DFT results

At the r2SCAN+rVV10 level, C15H18ClF2NO in C2 shows a C 2p orbital occupancy per atom of 2.8, a normalized first moment of the occupied C 2p projected density of states about the VBM of -4.80 eV, a H 1s orbital occupancy per atom of 0.7, a normalized first moment of the occupied H 1s projected density of states about the VBM of -5.33 eV, an O 2p orbital occupancy per atom of 4.5 and a normalized first moment of the occupied O 2p projected density of states about the VBM of -3.56 eV.